- V3Mn (Cmmm, orthorhombic): PET-OMat-S (machine-learned potential) formation energy -0.1 eV per atom
- K2NiF4-type dicalcium silicate, under biaxial strain of -1% in the (110) plane: DFT (PBEsol) lowest optical phonon at the zone centre (negative if imaginary) 193.6 cm⁻¹, mean electronic relative permittivity 3.787, long-wavelength refractive index (mean over directions) 1.946 [expt.: unstrained Ca2SiO4 (larnite): refractive index 1.715 (at 589 nm, single tabulated value)]